Calculations on hydrolytic Si–N scission mediated by aqueous H2SO4 in a SiF3-NHSiH3 cluster representing silicon nitride (3 further explicit waters, etchant at 1 mol/L, its parts already together, associative path) with LC-ωPBE-D3(BJ)/SMD//B3LYP-D4 (remark: this method missed its lab check) yield a free energy of the fourth transition state (Si–O bond breaking with hydrogen transfer) with respect to the isolated reactants at 25 °C of 8.9 kJ/mol.

With r2SCAN-D4/SMD//B3LYP-D4, we obtain for Si–N bond cleavage by F⁻ in the silicon nitride cluster model SiF3-NHSiF3 in aqueous solution (3 further explicit waters, etchant at 1 mol/L, associative path) (remark: this method missed its lab check) a G(TS4) − G(separated reactants) for Si-N cleavage at 25 °C of -50.7 kJ/mol and a relative free energy of the product complex (PC) at 25 °C, with the sum of the isolated reactants set to zero of -72.5 kJ/mol.

Calculations on bond-breaking attack by aqueous F⁻ on the Si–O bond of the Sn-silicate model cluster SiF3–OSn(OH)3 (3 further explicit waters, etchant at 1 mol/L, associative path) with ωB97M-V/C-PCM//B3LYP-D4 (remark: this method missed its lab check; in ωB97M-V/SMD it lies below a neighboring minimum, so is no barrier from that side; includes the metal's uptake of water; the metal may hold too few waters; forms with a further bridge, which can be much lower, were left out) yield a relative Gibbs energy of TS4 (hydrogen transfer, 25 °C, separated reactants taken as zero) of -90.0 kJ/mol.

Calculations on the H3PO4-assisted Si-O hydrolysis step in aqueous etching of SiO2 (modeled by the Si(OSiH3)F2-OSiH3 cluster) (3 further explicit waters, etchant at 1 mol/L, associative path) with ωB97M-V/SMD//B3LYP-D4 (remark: this method missed its lab check) yield a G(TS4) − G(separated reactants) for Si-O cleavage at 25 °C of 55.7 kJ/mol.

With ωB97M-V/C-PCM//B3LYP-D4, we obtain for the aqueous oxidation of the Ge-Si bond of Ge(OH)3-SiH3 (a cluster model of SiGe) by peracetic acid with HF (3 further explicit waters, etchant at 1 mol/L, its parts already together, multistep oxidation) (remark: this method missed its lab check) a G(TS4) − G(separated reactants) for Ge-Si cleavage at 25 °C of 50.9 kJ/mol, a Gibbs energy of the fourth intermediate relative to the separated reactants (with the bond broken and nothing in its place, 25 °C) of -28.8 kJ/mol, a Gibbs energy of the fifth intermediate relative to the separated reactants (with the bond broken and nothing in its place, 25 °C) of -27.9 kJ/mol, a Gibbs energy of the sixth intermediate relative to the separated reactants (with the bond broken and nothing in its place, 25 °C) of -19.5 kJ/mol, a Gibbs energy of the seventh intermediate relative to the separated reactants (with the bond broken and nothing in its place, 25 °C) of -18.3 kJ/mol and a Gibbs energy of the eighth intermediate relative to the separated reactants (with the bond broken and nothing in its place, 25 °C) of -14.1 kJ/mol.

With ωB97M-V/SMD//B3LYP-D4, we obtain for cleavage of the Ta–N bond in TaO(OH)2-NHTaO(OH)2 by HO2⁻ in aqueous solution, the O-O bond of the attacking HO2⁻ staying whole, TaO(OH)2-NHTaO(OH)2 modelling oxidized Ta nitride surfaces (3 further explicit waters, etchant at 1 mol/L, a path on which the metal first binds the new group) (remark: this method missed its lab check; includes the metal's uptake of water; the metal may hold too few waters; forms with a further bridge, which can be much lower, were left out) a G(TS4) − G(separated reactants) for Ta-N cleavage at 25 °C of -145.3 kJ/mol and a relative free energy of the product complex (PC) at 25 °C, with the sum of the isolated reactants set to zero of -207.8 kJ/mol.

With PBE0-D3(BJ)/SMD//B3LYP-D4, we obtain for the cleavage of the Si-N bond of Si(NHSiH3)2F-NHSiH3, a silicon nitride model cluster, by H₂O with acetic acid assistance in water (3 further explicit waters, etchant at 1 mol/L, associative path) (remark: this method missed its lab check) a G(TS4) − G(separated reactants) for Si-N cleavage at 25 °C of 19.9 kJ/mol and a relative free energy of the product complex (PC) at 25 °C, with the sum of the isolated reactants set to zero of -11.3 kJ/mol.

With PBE0-D3(BJ)/SMD//B3LYP-D4, we obtain for Si–N bond scission by aqueous HF/H3PO4 in the SiN_x model cluster Si(NH2)3-N(SiH3)2 (3 further explicit waters, etchant at 1 mol/L, its parts already together, associative path) (remark: this method missed its lab check) a G(TS4) − G(separated reactants) for Si-F cleavage at 25 °C of -41.3 kJ/mol, a ΔG_IM4 relative to the sum of the isolated reactants (adduct, T = 25 °C) of -51.2 kJ/mol, a ΔG(INT5, adduct) at 25 °C relative to separated reactants of -68.6 kJ/mol, a ΔG(INT6) vs. separated reactants (adduct, 25 °C) of -110.3 kJ/mol, a Gibbs energy of the seventh transition state relative to the separated reactants, Si-O breaks, 25 °C of -41.1 kJ/mol and a ΔG(INT7) vs. separated reactants (adduct, 25 °C) of -69.1 kJ/mol.

Calculations on Al–O bond cleavage in Al(OH)2(H2O)-OAl(OH)2(H2O) (Al2O3 cluster model) by HO2⁻ in aqueous solution with the anion's O–O bond left intact (3 further explicit waters, etchant at 1 mol/L, a path on which the metal first binds the new group) with ωB97M-V/C-PCM//B3LYP-D4 (remark: this method missed its lab check; includes the metal's uptake of water; the metal may hold too few waters; forms with a further bridge, which can be much lower, were left out) yield a G(TS4) − G(separated reactants) for Al-O cleavage at 25 °C of -41.3 kJ/mol and a relative free energy of the product complex (PC) at 25 °C, with the sum of the isolated reactants set to zero of -61.7 kJ/mol.

Calculations on Zr–O bond cleavage in Zr(OH)3-OZr(OH)3 (a cluster model of ZrO2) by HF2⁻ in aqueous solution (1 further explicit water, etchant at 1 mol/L, a path on which the metal first binds the new group) with LC-ωPBE-D3(BJ)/SMD//B3LYP-D4 (remark: this method missed its lab check; in ωB97M-V/SMD it lies below a neighboring minimum, so is no barrier from that side; includes the metal's uptake of water; the metal may hold too few waters; with so few waters the separated reactants lie too high, so the etchant seems too reactive; forms with a further bridge, which can be much lower, were left out) yield a G(TS4) − G(separated reactants) for Zr-O cleavage at 25 °C of -65.0 kJ/mol.

Calculations on the aqueous cleavage of the Ti-N bond of Ti(OOH)(OH)2-NHTi(OH)3 (a cluster model of titanium nitride in peroxide) by H2O2 (keeping its O-O bond) (3 further explicit waters, etchant at 1 mol/L, a path on which the metal first binds the new group) with LC-ωPBE-D3(BJ)/SMD//B3LYP-D4 (remark: this method missed its lab check; the vibrations don't confirm a saddle; includes the metal's uptake of water; the metal may hold too few waters; forms with a further bridge, which can be much lower, were left out) yield a G(TS4) − G(separated reactants) for Ti-N cleavage at 25 °C of 2.9 kJ/mol.

Calculations on the wet-etch step in which aqueous F⁻ breaks the Si-O bond of the SiO2 cluster model Si(OSiH3)F2-OSiH3 (6 further explicit waters, etchant at 1 mol/L, associative path) with LC-ωPBE-D3(BJ)/SMD//B3LYP-D4 (remark: this method missed its lab check) yield a relative Gibbs energy of TS4 (hydrogen transfer, 25 °C, separated reactants taken as zero) of 16.5 kJ/mol, a ΔG_IM4 relative to the sum of the isolated reactants (adduct, T = 25 °C) of 21.9 kJ/mol, a Gibbs free energy of the fifth transition state (Si–O bond cleavage) relative to the separated reactants at 25 °C of 32.3 kJ/mol and a relative free energy of the product complex (PC) at 25 °C, with the sum of the isolated reactants set to zero of -3.6 kJ/mol.